Simulation summary

1. As4MoTi3 in P-3m1, no. 164: r2SCAN first-neighbor distance r(Ti–As) 2.58 Å, first-neighbor distance r(Mo–As) 2.60 Å
2. Ni3RhGe4 in Pm: r2SCAN occupation n_4p per Ge atom 2.8, occupied Ge 4p band center relative to the Fermi level -4.00 eV
3. LaPt3Sb in I4mm, no. 107: r2SCAN reflectivity (450 nm) 46 %, reflectivity (550 nm) 50 %, reflectivity (633 nm) 42 %, reflectivity (650 nm) 40 %
4. CCr2Ir in P6_3/mmc, no. 194: r2SCAN (ρλ)_max (worst transport axis) 19.2 ×10⁻¹⁶ Ω m²
5. NbNiSe5 in Cmcm, no. 63: r2SCAN+rVV10 real relative permittivity (n² − k²) at 633 nm 1.4, imaginary part of the dielectric function at 633 nm 16
6. Co4Ni in I4/m, no. 87: r2SCAN spectral width of the hyperbolic regime 0.00 eV, average interband contribution to Im(ε) in the 800–2500 nm range 38
7. HfLaNbO6 in P-31c, no. 163: r2SCAN + SOC valence-band spin splitting Δv 0.00 meV, coefficient α of the SOC-induced valence-band spin splitting 0.00 eV Å, SOC-induced conduction-band spin splitting 0.00 meV, CB spin-splitting coefficient α 0.00 eV Å
8. C3Ga3Ta2Y4 in C2/c, no. 15: r2SCAN electronic density of states N(EF) with SO coupling 0.28 per eV per atom
9. BaCa2MgPt in P4/mmm, no. 123: r2SCAN shear modulus μ 17.1 GPa, elastic modulus 43.6 GPa, Poisson coefficient 0.27, density ρ 4.26 g/cm^3, K 32.3 GPa, universal elastic anisotropy index 0.77
10. NSc2Si2Y2 in I4/mmm, no. 139: r2SCAN net magnetization 0.1 μB per atom
11. Cr12Fe3S20 in P-1, no. 2: r2SCAN Pugh's ratio B/G 1.64, longitudinal sound velocity 5.98 km s⁻¹, transverse sound velocity 3.47 km s⁻¹, vm 3.85 km s⁻¹, Debye characteristic temperature 446 K, amorphous limit of the lattice thermal conductivity 1.1 W/m·K
12. Ca3Sb2 in Pnma, no. 62: HSE06 calculated band gap 1.2 eV
13. CuP3Pd4Y2 in P-4m2, no. 115: r2SCAN density ρ 7.54 g/cm^3
14. AuCuGa2Se4 in I-42m, no. 121: r2SCAN bulk modulus B 66 GPa
15. AsNi4Sb in Imma, no. 74: HSE06 calculated band gap 0.0 eV
16. Cs4O4Th in C2/m, no. 12: r2SCAN+rVV10 ΔEf -2.3 eV atom⁻¹
17. AlGaRu2 in P4/mmm, no. 123: r2SCAN colour parameter L* 60, color coordinate a* 17, yellowness (b*) -14, metric chroma C*ab 22
18. Co4NiIr3 in C2/m: r2SCAN average net Bader charge per Co atom 0.43 e, average net Bader charge per Ni atom 0.05 e, average net Bader charge per Ir atom -0.59 e
19. La2NaNpO6 in P2_1/c, no. 14: r2SCAN+U volume 16 Å³ per atom
20. C10H15ClN4O2S in P-1, no. 2: r2SCAN+rVV10 C11 16.6 GPa, C12 7.8 GPa, C13 11.4 GPa, C22 29.5 GPa, C23 9.6 GPa, C33 28.7 GPa
21. ZnIn4Ga5 in C2: r2SCAN σ_abs/V for a small spherical nanoparticle in water at λ = 400–700 nm 4.3 μm²/μm³, σ_abs/V for a small spherical nanoparticle in water at λ = 700–1350 nm 1.1 μm²/μm³
22. Ba2IrRhZn6 in R-3m, no. 166: r2SCAN calculated band gap in the presence of spin-orbit coupling 0.00 eV
23. CoRh2Sc4Zn in R-3m, no. 166: r2SCAN (ρλ)_max (worst transport axis) 33.1 ×10⁻¹⁶ Ω m²
24. C8H9NO6 in P-1, no. 2: r2SCAN+rVV10 E_hull 171 meV/atom, E_coh per atom 4.94 eV atom⁻¹, density ρ 1.68 g/cm^3